* Mg5PdAl intermetallic (P4/mmm): r2SCAN+SOC volume 20 Å³ per atom
* 1T-ZrTe2 (P-3m1), +2% uniaxial strain along [11-20]: LDA volume 29 Å³ per atom